Task: estimate the hybrid DFT (HSE06) result for triclinic Al2In2AsSb3 [P1].
Answer: V/N 30 A^3/atom

Task: estimate the DFT (PBEsol) result for monoclinic Sr-Cu-Ag-Zn compound Sr2CuAgZn [Cm].
Answer: V/N 25 A^3/atom

Task: estimate the DFT (PBEsol) result for CdIn4Sn4 [Cm].
Answer: V/N 25 A^3/atom

Task: estimate the DFT (r2SCAN) result for hexagonal La-In-Al compound La6In2Al [P-62m].
Answer: V/N 33 A^3/atom

Q: What does DFT (PBEsol) give for La2PtSe [R-3m]?
A: The V/N is 27 A^3/atom.

Q: What does DFT (PBEsol) give for monoclinic W-Mo compound W5Mo [C2/m]?
A: The V/N is 16 A^3/atom.

Q: What does DFT (r2SCAN) give for hexagonal K-Pb-Bi compound KPbBi [P63mc]?
A: The V/N is 40 A^3/atom.

Task: estimate the hybrid DFT (HSE06) result for monoclinic Lu-Li compound LuLi5 [C2/m].
Answer: V/N 22 A^3/atom